Calculated properties

Formula; Space group; System; Functional; E_vac − E_VBM [eV]
BaGeLi2O4 (100); No. 121; film thickness 13.4 Å; BEEF-vdW; 6.1
KRbS (110); No. 62; film thickness 10.6 Å; rVV10; 3.2